Simulation summary

the Pt(CH₃)₂(CO)₂/H₂ thermal ALD process for Pt on Pt(111) (doses: 10 Pa for 2 s then 100 Pa for 10 s, with 5 s purges) was studied in a mean-field microkinetic model on optB88-vdW//rev-vdW-DF2 (worse than guessing on published processes) (remark: this model missed its lab check; the model has no sink for the precursor's carbon, so any that stays limits growth; saturation is unsure, as dense layers rebuild the surface; self-limited growth, with solid C favoured), where its net growth per cycle of platinum at a deposition temperature of 100 °C equals 7.4 atoms/nm² and its net growth per cycle of platinum at a deposition temperature of 200 °C equals 7.5 atoms/nm².